Compound & Symmetry & System & Functional & Remark & Result \\
\hline
Ni$_2$Al$_3$ & #164 & Cu dopant on an Al site (Cu$_\text{Al}$), Al 2d site & r²SCAN & not checked against measurements & E$_f$ − E$_f$,min for Cu sites, Ni-rich limit bounded by zero native defect formation energy 0.75 eV; E$_f$ − E$_f$,min for Cu sites, Al-rich limit bounded by zero native defect formation energy 2.26 eV; relative formation energy of Cu (most stable site = 0) at chemical potentials midway between the two limits 1.44 eV \\
niobium trialuminide & #139 & Cu dopant on an Al site (Cu$_\text{Al}$), Al 4d site, D0_22 structure & RPBE & not checked against measurements & E$_f$ − E$_f$,min for Cu sites, Al-rich limit bounded by zero native defect formation energy 0.99 eV; E$_f$ − E$_f$,min for Cu sites, Nb-rich limit bounded by zero native defect formation energy 0.00 eV; relative formation energy of Cu (most stable site = 0) at chemical potentials midway between the two limits 0.00 eV \\